Compound	Space group	Theory	Volume per atom [Å³/atom]
Ga4SnSb2Te	P-42m	HSE06+D3	28.2
InGeSb	P-3m1	r²SCAN+rVV10	30.8
ScSbO4	Cmmm	r²SCAN+rVV10	11.8
Er4RuHg	F-43m	r²SCAN+rVV10	24.1